First-principles data

DFT-PBEsol run on lone iridium adatom at an A step on Ir(111) whose edge has antimony in every second site (remark: the same calculation in r2SCAN+rVV10 missed its lab check on barriers; the adatom is metastable, as it's lower once it enters or rearranges the surface; it may sink or react before it hops; the added element's arrangement is assumed) finished: ΔEES for the exchange mechanism, ETS(descent) − ETS(terrace) = -0.149 eV